Computed values

PBEsol gives the (110) surface of Sc4Te4Se (C2/m) (7.5 Å film) a density of states within about 0.2 eV of the Fermi energy of 0.619 states/eV per atom.